When CuIn (10-10) (P6/mmm) (10.7 Å film) is calculated with r2SCAN, the work function is 4.40 eV.
We ran HSE06 on the point defect B_C (next to 2 Nb and 2 Si) in NbSi₂C₃ (Cm) (1 in 15) and found that its substitution energy is 0.29 eV.
When the neutral point defect V_S (site 4 of 4) in ordered Hg₀.₁₂₅Zn₀.₈₇₅S₀.₅Te₀.₅ (P3m1) (48-atom cell, from the pure elements) is calculated with PBEsol+D3(BJ) (remark: doubtful: it includes the strain energy of another functional's geometry), the formation energy is 4.05 eV.
When RuCu₅ (C2/m) is calculated with PET-OMAD-S (machine-learned potential), the bulk modulus is 175 GPa.